DFT results

1. Ta₃Nb (Cmcm, No. 63): r²SCAN-L density of electronic states g(E) within roughly 0.2 eV on either side of the Fermi level 1.329 states/eV per atom
2. BaV₂PdO₈ (P3̄, No. 147): DFT (r2SCAN) computed E_g^dir 2.204 eV
3. beryllium selenide (P4/nmm, No. 129): HSE06+BSE refractive index n at 589 nm with electron-hole interaction 2.552
4. In₂Ga₂Se₃Te (Cm, No. 8), (100) biaxial strain, ε = +2%: SevenNet-0+D3(BJ) (machine-learned potential) average volume per atom 29.2 Å^3/atom
5. Hg₃SSe₂ (P3m1, No. 156): hybrid DFT (HSE06) average volume per atom 28.4 Å^3/atom
6. TaGeSb (P4/nmm, No. 129): HISS average volume per atom 18.6 Å^3/atom
7. KNaO (P4/nmm, No. 129): DFT (PBEsol) average volume per atom 16.3 Å^3/atom
8. B₄P₂NSb (P4̄m2, No. 115): rev-vdW-DF2 density of electronic states g(E) within roughly 0.2 eV on either side of the Fermi level 0.081 states/eV per atom